Relaxed structures from a DFT study of interstitial C near the interface of SiO2 on 4H-SiC(1-100)

They can include metastable forms and reference structures, such as a clean host or a free molecule. Learned potentials proposed many of the starting structures, and made any amorphous part.

A periodic cell (C81H4O69Si112, charge -1, net moment 1 μB), relaxed in r2SCAN:
266
Lattice="12.3112 0 0 0 10.0772 0 -0.1149 0.7693 25.09" pbc="T T T"
Si 7.634 5.181 0.181
Si 4.538 5.294 0.171
C 7.768 7.086 0.195
C 1.499 7.2 0.236
C 4.611 7.208 0.152
H 3.044 10.046 0.164
Si 10.76 5.161 0.346
Si 1.489 5.31 0.312
C 10.75 7.053 0.365
C 6.085 4.593 1.046
Si 6.172 7.789 1.049
Si 6.105 2.709 1.132
Si 3.037 2.8 1.123
C 9.163 4.558 1.122
Si 3.064 7.781 1.129
C 6.176 9.672 1.15
Si 9.194 2.714 1.219
Si 12.304 2.668 1.153
C -0.001 4.554 1.17
C 3.044 4.694 1.18
Si 9.221 7.775 1.19
Si 12.289 7.778 1.179
C 3.051 9.649 1.189
C 9.2 9.671 1.166
C 12.242 9.657 1.183
Si 1.507 0.213 2.035
Si 4.601 0.222 2.016
C 1.536 2.106 2.024
C 4.562 2.12 1.998
Si 7.674 0.207 2.082
Si 10.73 0.204 2.087
C 7.643 2.104 2.059
C 10.751 2.099 2.064
C 6.158 7.135 2.844
Si 6.121 5.236 2.873
Si 9.191 5.231 2.913
Si 12.292 5.22 2.947
Si 3.055 5.269 2.946
C 9.216 7.127 2.937
C 12.293 7.121 2.934
C 3.062 7.158 2.912
Si 1.521 2.727 3.814
Si 4.58 2.729 3.796
Si 7.661 2.724 3.824
Si 10.749 2.723 3.831
C 1.52 4.616 3.836
C 4.595 4.62 3.799
C 7.655 4.612 3.795
C 10.737 4.61 3.812
Si 1.52 7.767 3.819
Si 4.612 7.772 3.779
Si 7.674 7.754 3.805
Si 10.754 7.751 3.83
C 7.677 9.643 3.834
C 10.742 9.64 3.839
C 1.507 9.655 3.809
C 4.604 9.66 3.793
Si 3.055 0.205 4.691
Si 6.133 0.206 4.701
Si 9.211 0.2 4.729
Si 12.284 0.205 4.712
C 3.052 2.101 4.691
C 6.122 2.1 4.682
C 9.208 2.099 4.711
C 12.288 2.103 4.703
Si 1.514 5.247 5.617
Si 4.598 5.247 5.583
Si 7.669 5.245 5.585
Si 10.746 5.245 5.6
C 1.517 7.141 5.595
C 4.607 7.144 5.56
C 7.678 7.136 5.576
C 10.751 7.135 5.597
Si -0.029 2.729 6.484
Si 3.05 2.726 6.47
Si 6.131 2.723 6.458
Si 9.214 2.724 6.494
C 3.061 4.617 6.489
C 6.13 4.611 6.459
C 9.214 4.614 6.481
C 12.278 4.618 6.5
Si -0.027 7.763 6.494
Si 3.064 7.764 6.474
Si 6.145 7.765 6.465
Si 9.214 7.761 6.488
C 3.051 9.654 6.463
C 6.138 9.651 6.465
C 9.218 9.65 6.492
C 12.28 9.652 6.477
C 4.596 2.097 7.318
Si 4.597 10.279 7.346
C 1.502 2.106 7.351
C 7.669 2.097 7.35
C 10.756 2.108 7.393
Si 1.504 10.286 7.358
Si 7.675 10.279 7.369
Si 10.754 10.285 7.392
Si 6.132 5.246 8.236
C 3.066 7.139 8.248
C 6.158 7.137 8.223
Si 3.067 5.246 8.285
Si 9.218 5.246 8.272
Si -0.034 5.252 8.297
C -0.034 7.142 8.271
C 9.219 7.139 8.26
Si 1.496 2.735 9.13
Si 4.603 2.732 9.079
Si 7.664 2.721 9.129
C 7.665 4.609 9.098
Si 4.63 7.748 9.124
Si 1.518 7.769 9.14
C 4.595 9.638 9.102
C 7.683 9.648 9.132
C 1.495 9.659 9.119
Si 10.759 2.732 9.193
C 1.508 4.62 9.166
C 4.621 4.613 9.16
C 10.741 4.624 9.221
Si 7.68 7.762 9.156
Si 10.739 7.766 9.181
C 10.758 9.657 9.167
C 3.058 2.105 9.898
C 6.111 2.079 9.958
C 9.201 2.096 10.02
Si 3.05 10.298 9.964
Si 6.123 10.271 10
Si 9.213 10.288 10.042
C -0.005 2.122 10.109
Si -0.017 10.291 10.077
Si 7.657 5.247 10.854
C 1.522 7.15 10.908
C 4.671 7.112 10.872
C 7.686 7.139 10.933
Si 4.662 5.24 10.988
Si 1.534 5.266 10.955
Si 10.741 5.275 11.042
C 10.726 7.164 10.986
Si 3.068 2.697 11.633
Si 6.05 2.656 11.729
Si 3.13 7.842 11.69
C 3.014 9.68 11.673
C 6.15 9.66 11.747
Si 9.208 2.696 11.8
C 3.085 4.61 11.802
C 9.134 4.574 11.789
Si -0.013 7.781 11.798
Si 6.148 7.802 11.846
C 9.216 9.705 11.827
Si 0.001 2.772 11.937
C 6.215 4.545 11.855
C -0.004 4.671 11.949
Si 9.188 7.825 11.867
C -0.033 9.639 11.873
C 4.522 2.017 12.584
C 7.606 2.114 12.633
C 1.61 2.046 12.651
C 10.74 2.103 12.71
Si 4.556 10.112 12.685
Si 1.558 10.227 12.672
Si 7.634 10.323 12.67
Si 10.752 10.305 12.777
O 8.694 4.952 13.161
O -0.04 7.133 13.308
O 6.52 7.445 13.431
C 3.715 7.723 13.357
Si 7.141 4.454 13.522
O 9.071 7.58 13.514
Si 3.204 5.192 13.588
Si 0.191 5.549 13.617
H 10.667 2.486 13.738
O 4.155 6.479 13.831
O 7.311 2.839 13.885
O 2.111 2.45 13.978
H 3.277 8.298 14.132
Si 3.777 2.534 14.159
O 1.704 5.385 14.165
O 1.666 9.722 14.235
O 7.645 9.71 14.189
Si 7.725 8.08 14.321
O 10.792 9.862 14.362
O 4.037 4.114 14.462
O 11.508 5.113 14.82
O 6.633 5.109 14.878
O 4.171 1.848 15.555
Si 1.688 9.004 15.695
O 2.642 7.688 15.903
O 7.655 7.787 15.919
Si 11.135 9.439 15.886
O 0.164 8.531 15.978
O 11.037 3.118 16.45
Si 11.372 4.702 16.372
Si 6.079 5.099 16.388
O 5.027 6.329 16.548
O 9.916 8.7 16.611
O 11.471 0.633 16.811
O 2.232 10.101 16.773
Si 4.2 2.737 16.916
O 5.496 3.681 16.927
Si 3.923 7.447 16.89
O 2.968 3.779 17.105
O 10.126 5.457 17.066
O 4.559 8.955 17.123
O 0.475 4.923 17.175
Si 8.475 8.337 17.235
O 7.397 5.219 17.285
Si 11.681 2.048 17.475
Si 3.546 10.107 17.737
O 0.92 2.407 17.753
Si 1.554 3.898 17.852
O 4.162 1.514 17.996
Si 8.791 5.516 17.99
O 7.742 9.619 17.972
O 3.241 7.017 18.305
O 8.656 7.123 18.334
O 11.002 2.168 18.934
O 8.916 4.36 19.149
O 3.121 9.547 19.205
O 1.833 4.321 19.388
Si 8.017 10.2 19.494
Si 3.323 7.984 19.598
O 9.593 9.783 19.6
O 7.899 1.785 19.778
O 4.82 7.798 20.17
Si 8.57 3.249 20.311
O 11.702 8.151 20.349
Si 11.277 2.165 20.53
O 2.1 7.575 20.548
O 7.025 9.326 20.492
Si 10.677 9.373 20.725
Si 1.21 4.334 20.875
O 0.203 3.075 21.017
O 11.542 10.717 21.024
O 9.904 2.788 21.118
O 0.377 5.724 21.07
Si 0.605 7.331 21.094
Si 6.118 8.078 21.079
O 6.94 6.683 21.239
O 7.79 4.187 21.427
O 2.44 4.146 21.948
O 9.68 8.987 21.93
Si 7.811 5.653 22.155
O 9.25 6.437 22.341
O 5.504 8.346 22.546
O 0.597 7.901 22.595
Si 9.379 7.906 23.059
O 2.936 8.971 23.108
Si 2.749 4.521 23.491
Si 1.406 8.802 23.645
Si 4.474 8.941 23.615
O 4.101 5.433 23.748
O 7.324 5.477 23.706
O 0.773 10.319 23.676
O 4.965 10.51 23.731
O 7.649 0.917 23.848
O 10.5 0.89 23.877
O 1.465 5.439 23.901
O 8.001 8.255 23.89
H 10.705 5.514 24.026
O 10.651 8.147 24.039
Si 6.174 1.133 24.547
Si 11.988 1.055 24.557
Si 9.075 1.223 24.591
O 2.865 3.275 24.564
O 5.963 2.743 24.739
O -0.086 2.674 24.758
O 9.085 2.846 24.804

A periodic cell (C81H4O69Si112, charge +2), relaxed in r2SCAN:
266
Lattice="12.3112 0 0 0 10.0772 0 -0.1149 0.7693 25.09" pbc="T T T"
C 4.579 7.199 0.136
Si 7.601 5.173 0.174
Si 4.508 5.287 0.167
C 7.733 7.078 0.19
C 1.461 7.186 0.227
H 3.003 10.039 0.154
Si 10.721 5.15 0.341
Si 1.454 5.295 0.296
C 10.715 7.04 0.373
C 6.052 4.584 1.042
Si 6.135 7.783 1.033
Si 6.068 2.699 1.122
Si 12.266 2.658 1.144
Si 3.001 2.79 1.117
C 9.125 4.549 1.123
Si 3.026 7.772 1.109
C 6.138 9.664 1.141
Si 9.155 2.705 1.214
C 12.273 4.542 1.162
C 3.008 4.684 1.174
Si 9.183 7.768 1.185
Si 12.252 7.768 1.172
C 3.012 9.64 1.179
C 12.203 9.646 1.179
C 9.162 9.662 1.162
Si 1.466 0.204 2.019
Si 4.563 0.214 1.997
C 1.498 2.096 2.022
C 4.525 2.111 1.996
Si 7.634 0.199 2.068
Si 10.69 0.194 2.076
C 7.603 2.094 2.058
C 10.713 2.089 2.063
C 6.114 7.126 2.837
Si 6.08 5.226 2.859
Si 9.147 5.22 2.904
Si 12.248 5.209 2.932
Si 3.011 5.261 2.932
C 3.017 7.149 2.902
C 9.169 7.116 2.939
C 12.247 7.109 2.932
Si 1.476 2.717 3.8
Si 4.538 2.72 3.781
Si 7.618 2.714 3.815
Si 10.707 2.712 3.821
C 1.475 4.606 3.831
C 4.552 4.61 3.792
C 7.611 4.602 3.796
C 10.694 4.599 3.811
Si 7.626 7.744 3.792
Si 10.708 7.74 3.817
Si 1.472 7.758 3.799
Si 4.567 7.764 3.753
C 1.461 9.646 3.803
C 7.633 9.632 3.831
C 10.696 9.628 3.837
C 4.56 9.651 3.784
Si 3.01 0.199 4.664
Si 6.089 0.197 4.679
Si 9.166 0.189 4.714
Si 12.237 0.195 4.695
C 3.008 2.093 4.687
C 6.077 2.09 4.684
C 9.164 2.087 4.714
C 12.245 2.092 4.705
C 4.553 7.134 5.547
Si 1.461 5.236 5.598
Si 4.547 5.237 5.56
Si 7.62 5.232 5.572
Si 10.697 5.231 5.586
C 1.457 7.131 5.588
C 7.621 7.125 5.583
C 10.697 7.121 5.599
Si 6.083 2.715 6.444
Si 3.006 7.76 6.426
Si 6.08 7.755 6.44
C 3.001 9.648 6.449
Si 2.998 2.72 6.451
Si 9.168 2.71 6.483
Si 12.233 2.719 6.473
C 3.01 4.607 6.48
C 6.077 4.602 6.457
C 9.164 4.6 6.483
C 12.228 4.607 6.501
Si 9.162 7.749 6.471
Si 12.225 7.752 6.481
C 6.091 9.641 6.459
C 9.169 9.635 6.496
C 12.226 9.639 6.474
C 4.544 2.097 7.323
Si 1.45 10.283 7.325
Si 4.547 10.283 7.303
Si 7.629 10.27 7.346
C 1.456 2.099 7.356
C 7.618 2.082 7.356
C 10.708 2.094 7.402
Si 10.705 10.272 7.382
Si 6.072 5.224 8.216
C 2.987 7.128 8.209
C 6.07 7.122 8.237
Si 3.003 5.233 8.252
Si 9.168 5.221 8.26
Si 12.22 5.232 8.283
C 9.158 7.117 8.269
C 12.205 7.123 8.283
Si 4.51 7.763 9.05
Si 1.442 2.72 9.125
Si 4.542 2.721 9.073
Si 7.62 2.698 9.119
C 7.605 4.583 9.089
Si 7.615 7.75 9.09
Si 1.451 7.764 9.09
C 1.433 9.649 9.091
C 4.549 9.636 9.072
C 7.634 9.631 9.141
Si 10.709 2.717 9.187
C 1.461 4.61 9.167
C 4.558 4.617 9.167
C 10.69 4.609 9.228
Si 10.671 7.75 9.191
C 10.704 9.638 9.179
C 3.007 2.065 9.922
Si 2.991 10.252 9.902
Si 6.078 10.28 9.945
C 6.052 2.071 9.977
C 9.151 2.074 10.035
C 12.256 2.108 10.121
Si 9.175 10.271 10.052
Si 12.243 10.283 10.059
Si 7.587 5.174 10.832
Si 1.504 5.267 10.936
C 7.564 7.086 10.914
C 1.572 7.202 10.875
C 4.352 7.195 10.917
Si 4.564 5.235 10.972
Si 10.693 5.255 11.039
C 10.64 7.149 11.033
Si 6.002 7.852 11.44
C 2.92 7.848 11.479
Si 3.006 2.651 11.644
C 2.96 9.44 11.579
Si 5.993 2.627 11.748
Si 9.172 2.677 11.805
C 3.04 4.57 11.804
C 9.083 4.556 11.78
Si -0.047 7.772 11.787
C 6.107 9.629 11.767
Si -0.045 2.75 11.943
C 6.129 4.537 11.868
Si 9.046 7.818 11.906
C 12.247 9.623 11.873
C 9.171 9.682 11.865
C -0.031 4.667 11.956
H 2.876 7.535 12.509
C 4.448 1.88 12.646
C 7.552 2.124 12.636
Si 4.449 10.019 12.559
Si 1.547 10.178 12.598
C 1.577 2.002 12.66
C 10.698 2.072 12.749
Si 7.626 10.343 12.701
Si 10.742 10.263 12.825
O 8.659 4.949 13.146
O -0.028 7.143 13.302
Si 7.115 4.459 13.527
Si 3.179 5.197 13.546
O 8.593 7.568 13.494
Si 0.18 5.554 13.62
O 4.074 6.548 13.692
H 10.628 2.477 13.77
O 7.251 2.845 13.895
O 2.064 2.409 14
Si 4.472 8.062 14.123
O 1.936 9.72 14.147
Si 3.722 2.534 14.205
O 1.715 5.451 14.163
O 7.634 9.882 14.269
O 4.031 4.122 14.396
O 6.053 7.871 14.386
O 10.879 9.695 14.381
Si 7.627 8.287 14.594
O 11.532 5.128 14.838
O 6.612 5.211 14.838
O 4.209 1.92 15.6
O 3.405 8.065 15.56
Si 1.976 9.156 15.648
O 0.515 8.529 15.927
Si 11.402 9.4 15.908
O 7.967 7.924 16.096
Si 11.501 4.72 16.407
Si 6.282 5.162 16.419
O 11.177 3.138 16.489
O 11.852 0.687 16.613
O 5.284 6.443 16.705
O 10.27 8.731 16.825
O 2.511 10.123 16.803
Si 4.333 2.849 16.949
O 5.654 3.756 16.905
Si 4.304 7.647 17.028
O 3.129 3.912 17.115
O 0.641 4.977 17.116
O 7.659 5.278 17.181
O 10.325 5.505 17.163
O 4.879 9.139 17.333
Si 11.886 2.043 17.448
Si 8.783 8.414 17.423
O 1.108 2.473 17.737
Si 1.698 3.979 17.857
Si 3.753 10.241 17.882
O 7.914 9.673 18.011
O 4.317 1.662 18.066
Si 8.974 5.546 18.056
O 3.187 7.307 18.121
O 8.853 7.14 18.456
O 11.17 1.995 18.88
O 8.989 4.35 19.155
O 3.227 9.675 19.298
O 1.953 4.411 19.383
Si 3.316 8.07 19.593
Si 8.067 10.228 19.564
O 9.642 9.812 19.666
O 7.93 1.801 19.827
O 4.824 7.743 20.07
Si 8.641 3.25 20.335
O 11.687 8.127 20.346
O 2.068 7.6 20.447
Si 11.38 2.109 20.492
O 7.018 9.307 20.462
Si 10.716 9.369 20.786
O 0.306 3.049 20.907
Si 1.275 4.338 20.856
O 10.014 2.77 21.045
O 0.409 5.707 21.044
Si 6.105 8.051 21.045
Si 0.597 7.315 21.075
O 11.621 10.689 21.07
O 6.923 6.657 21.216
O 7.863 4.182 21.438
O 2.474 4.139 21.944
O 9.683 9.005 21.962
Si 7.813 5.654 22.155
O 9.237 6.455 22.335
O 5.43 8.328 22.476
O 0.602 7.882 22.57
Si 9.36 7.911 23.072
O 2.904 8.966 23.093
Si 2.742 4.506 23.495
Si 1.377 8.795 23.638
Si 4.443 8.928 23.59
O 7.305 5.474 23.697
O 0.736 10.305 23.672
O 4.948 10.488 23.709
O 7.618 0.91 23.837
O 4.087 5.421 23.752
O 10.464 0.883 23.872
O 1.446 5.417 23.89
O 7.97 8.252 23.888
H 10.659 5.503 24.021
O 10.634 8.141 24.051
Si 11.952 1.044 24.548
Si 6.142 1.124 24.532
Si 9.039 1.217 24.582
O 2.842 3.257 24.566
O 5.926 2.733 24.733
O 12.191 2.663 24.755
O 9.047 2.838 24.803

A periodic cell (C81H4O69Si112, charge +2), relaxed in r2SCAN:
266
Lattice="12.3112 0 0 0 10.0772 0 -0.1149 0.7693 25.09" pbc="T T T"
C 4.609 7.204 0.134
Si 7.622 5.178 0.186
Si 4.531 5.29 0.17
C 7.756 7.084 0.202
C 1.489 7.199 0.229
H 3.039 10.052 0.169
Si 10.751 5.161 0.347
Si 1.48 5.309 0.312
C 10.74 7.053 0.363
Si 6.16 7.788 1.047
Si 6.096 2.706 1.135
Si 3.028 2.801 1.132
C 6.076 4.591 1.056
C 9.155 4.561 1.132
Si 3.059 7.782 1.114
Si 9.187 2.717 1.227
Si 12.297 2.672 1.161
C 12.302 4.557 1.179
C 3.036 4.695 1.188
Si 9.214 7.778 1.19
Si 12.281 7.781 1.173
C 3.045 9.65 1.193
C 6.167 9.671 1.155
C 9.193 9.673 1.175
C 12.235 9.659 1.191
Si 1.5 0.216 2.035
Si 4.595 0.223 2.016
C 1.528 2.109 2.04
C 4.553 2.12 2.013
Si 7.665 0.208 2.082
Si 10.722 0.207 2.089
C 7.634 2.104 2.07
C 10.745 2.102 2.079
Si 6.112 5.236 2.874
Si 9.184 5.234 2.915
Si 12.286 5.224 2.949
Si 3.048 5.274 2.948
C 6.147 7.136 2.855
C 9.21 7.13 2.949
C 12.288 7.125 2.942
C 3.056 7.162 2.915
Si 1.513 2.733 3.82
Si 4.573 2.732 3.8
Si 7.652 2.726 3.827
Si 10.742 2.728 3.837
C 4.587 4.623 3.815
C 7.648 4.614 3.806
C 10.732 4.615 3.828
Si 1.516 7.772 3.817
Si 4.604 7.774 3.778
Si 7.666 7.756 3.804
Si 10.751 7.756 3.831
C 7.668 9.644 3.846
C 1.499 9.66 3.822
C 4.595 9.662 3.806
C 1.514 4.622 3.853
C 10.733 9.644 3.851
Si 3.048 0.21 4.689
Si 6.125 0.208 4.701
Si 9.2 0.204 4.728
Si 12.274 0.212 4.708
C 3.044 2.107 4.712
C 6.114 2.101 4.699
C 9.2 2.101 4.726
C 12.282 2.111 4.723
Si 7.665 5.246 5.584
Si 1.511 5.254 5.623
Si 4.593 5.251 5.586
Si 10.743 5.251 5.604
C 1.517 7.149 5.618
C 4.599 7.148 5.583
C 7.673 7.138 5.592
C 10.754 7.141 5.619
Si 3.045 2.737 6.475
Si 6.126 2.723 6.459
Si 9.205 2.728 6.494
Si 12.273 2.744 6.49
C 3.057 4.627 6.516
C 6.126 4.611 6.473
C 9.209 4.617 6.496
C 12.276 4.631 6.527
Si -0.024 7.774 6.502
Si 3.061 7.772 6.484
Si 6.14 7.763 6.468
Si 9.212 7.765 6.485
C 6.13 9.649 6.485
C 3.039 9.661 6.482
C 9.207 9.653 6.509
C 12.267 9.662 6.488
Si 1.484 0.232 7.338
C 4.589 2.094 7.339
Si 4.589 10.279 7.34
C 1.495 2.132 7.381
C 7.661 2.095 7.37
C 10.748 2.117 7.412
Si 7.665 10.28 7.371
Si 10.74 10.295 7.387
Si 6.137 5.237 8.233
C 6.159 7.131 8.249
Si 9.218 5.247 8.27
Si -0.035 5.266 8.309
Si 3.071 5.254 8.298
C 3.07 7.148 8.304
C 9.226 7.14 8.274
C -0.019 7.156 8.321
Si 4.604 2.72 9.08
Si 7.661 2.716 9.133
Si 1.485 2.761 9.148
C 7.665 4.602 9.113
Si 4.645 7.741 9.146
Si 7.693 7.754 9.149
C 4.582 9.628 9.13
C 1.455 9.683 9.108
Si 10.743 2.745 9.191
C 4.627 4.598 9.177
C 10.741 4.634 9.24
C 1.513 4.671 9.222
Si 1.528 7.814 9.156
Si 10.739 7.778 9.181
C 7.67 9.64 9.159
C 10.739 9.666 9.182
C 3.051 2.084 9.925
Si 3.008 10.283 9.893
C 6.103 2.064 9.989
C 9.194 2.098 10.041
Si 6.115 10.264 9.996
C -0.017 2.144 10.131
Si 9.199 10.294 10.052
Si 12.257 10.321 10.06
Si 7.675 5.212 10.859
C 4.827 7.046 10.915
C 7.744 7.115 10.939
Si 4.72 5.177 10.987
Si 1.564 5.306 11.012
Si 10.741 5.277 11.044
C 10.741 7.17 11.003
C 1.612 7.323 11.055
H 3.902 7.325 11.427
Si 3.056 2.681 11.634
C 2.892 9.545 11.615
Si 6.07 2.61 11.755
Si 9.205 2.696 11.809
C 3.115 4.587 11.804
C 9.147 4.569 11.81
Si 6.273 7.766 11.837
C 6.115 9.63 11.777
Si -0.032 2.809 11.933
C 6.228 4.49 11.888
Si 9.206 7.827 11.887
Si 12.222 7.828 11.872
C 2.499 8.175 11.886
C 9.193 9.706 11.85
C 12.221 9.677 11.891
C 0.008 4.71 11.971
C 4.483 1.905 12.647
Si 4.486 10.065 12.574
Si 1.442 10.315 12.65
C 1.594 2.093 12.656
C 7.613 2.096 12.673
C 10.731 2.13 12.744
Si 7.627 10.317 12.708
Si 10.706 10.34 12.811
O 8.707 4.939 13.18
O -0.042 7.16 13.363
Si 7.165 4.43 13.546
O 6.491 7.477 13.465
O 9.065 7.572 13.526
Si 3.182 5.163 13.553
Si 0.168 5.557 13.651
O 4.022 6.546 13.692
Si 3.498 8.069 13.676
H 10.645 2.531 13.764
O 7.31 2.818 13.921
O 2.075 2.466 13.988
Si 3.742 2.54 14.201
O 1.709 5.421 14.166
O 7.623 9.702 14.221
O 1.786 9.794 14.181
O 4.053 4.122 14.423
Si 7.742 8.073 14.361
O 10.826 9.848 14.376
O 11.501 5.104 14.839
O 6.647 5.137 14.869
O 2.962 7.995 15.438
O 4.127 1.879 15.599
Si 1.723 9.18 15.685
O 7.701 7.774 15.944
O 0.273 8.555 15.923
Si 11.175 9.426 15.905
O 11.054 3.085 16.442
Si 11.352 4.676 16.397
Si 6.118 5.153 16.386
O 5.082 6.438 16.45
O 9.987 8.65 16.621
O 11.569 0.613 16.799
Si 4.079 7.614 16.8
O 2.294 10.127 16.828
Si 4.183 2.821 16.947
O 5.469 3.765 16.894
O 2.944 3.848 17.087
O 10.098 5.423 17.064
O 4.66 9.112 17.068
O 0.453 4.932 17.186
O 7.39 5.272 17.314
Si 8.531 8.327 17.271
Si 11.703 2.036 17.492
O 0.944 2.417 17.747
Si 3.628 10.199 17.8
Si 1.538 3.921 17.879
O 7.774 9.618 17.937
O 4.183 1.617 18.041
Si 8.798 5.505 18.038
O 3.109 7.254 18.027
O 8.702 7.118 18.365
O 11.008 2.134 18.929
O 8.894 4.326 19.154
O 3.226 9.593 19.233
O 1.843 4.338 19.399
Si 3.292 7.987 19.51
Si 7.995 10.179 19.492
O 9.569 9.76 19.599
O 7.872 1.758 19.784
O 4.792 7.652 20.005
Si 8.547 3.219 20.335
O 11.658 8.125 20.338
O 2.039 7.551 20.382
O 6.954 9.265 20.402
Si 11.271 2.139 20.538
Si 10.648 9.354 20.737
Si 1.203 4.322 20.895
O 0.2 3.058 20.992
Si 6.055 8.007 20.994
O 11.532 10.69 21.018
O 9.894 2.757 21.111
O 0.369 5.71 21.071
Si 0.579 7.318 21.062
O 6.893 6.634 21.21
O 7.774 4.163 21.438
O 9.639 8.991 21.935
O 2.431 4.129 21.958
Si 7.778 5.637 22.158
O 9.207 6.44 22.331
O 5.385 8.318 22.42
O 0.63 7.907 22.548
Si 9.341 7.903 23.062
O 2.92 8.993 23.104
Si 2.742 4.508 23.502
Si 1.395 8.808 23.634
Si 4.464 8.93 23.58
O 7.298 5.474 23.712
O 0.752 10.317 23.674
O 4.996 10.478 23.708
O 4.093 5.42 23.755
O 7.65 0.92 23.852
O 10.493 0.892 23.882
O 1.458 5.429 23.907
O 7.96 8.253 23.892
H 10.692 5.506 24.029
O 10.625 8.137 24.033
Si 6.173 1.127 24.544
Si 11.979 1.059 24.56
Si 9.07 1.229 24.595
O 2.856 3.266 24.58
O 5.949 2.735 24.748
O -0.092 2.677 24.77
O 9.081 2.85 24.816
